DFT results

α-quartz SiO2 (space group P3221), B on Si's site next to Ge on Si's site, net spin 1 μB at charge -2 and 0 μB at charge -3, in a metastable form at charge -2 | HSE06 + one-dimensional multiphonon theory (remark: it has rearranged away from the named sites; one charge is never the lowest (negative U); the pair isn't bound at some charges; an unsure charge correction; the repulsion is overstated; such values missed their lab check badly, and real capture can be far faster) | direct multiphonon capture cross-section at 300 K (electron capture at charge -2) 5.2e-24 cm² | direct multiphonon capture cross-section at 450 K (electron capture at charge -2) 1.4e-22 cm² | direct multiphonon capture coefficient at 300 K (electron capture at charge -2) 8.6e-17 cm³/s | activation energy of the capture cross-section near 300 K (electron capture at charge -2) 0.22 eV
zinc blende SiC, B_C defect, net spin moment: 1 μB for charge 0, 0 μB for charge -1 | HISS + one-dimensional multiphonon theory with HSE06 coupling (remark: from an extrapolated curve; near or past the s-wave limit, so it only shows fast capture; such values missed their lab check badly, and real capture can be far faster) | direct multiphonon capture cross-section at 300 K (hole capture at charge -1) 5.3e-14 cm²